{"formula": "orthorhombic Ca2Ga2O5(010)/cubic Cu3VS4(110) interface", "xc": "r2SCAN+rVV10 with HSE06 band edges", "valence band offset Ev(Ca2Ga2O5) − Ev(Cu3VS4) [eV]": -1.71, "conduction band offset Ec(Ca2Ga2O5) − Ec(Cu3VS4) [eV]": 0.290}
{"formula": "I-42m Cu2ZnGeS4(001) on Pm-3m SrTiO3(100)", "xc": "r2SCAN+rVV10 with HSE06 band edges", "valence band offset Ev(Cu2ZnGeS4) − Ev(SrTiO3) [eV]": 1.43, "conduction band offset Ec(Cu2ZnGeS4) − Ec(SrTiO3) [eV]": -0.248}